First-principles data

crystal & space group & case & theory & result \\
\hline
tetragonal CuGa$_2$Te$_4$ & I-42m & - & r2SCAN & volume 29.4 Å³/atom \\
tetragonal BaZrN$_2$ (100) surface & P4/nmm & 6.2 Å film & r2SCAN & surface energy 1.18 J/m2 \\
Mg5Ta3N8 & R-3m & neutral Ta vacancy, 32-atom cell, from the pure elements & r²SCAN+rVV10 & defect formation energy 9.23 eV \\
cubic La$_3$AlO & Pm-3m & - & LDA & density of states within about 0.4 eV of the Fermi level 0.712 states/eV per atom \\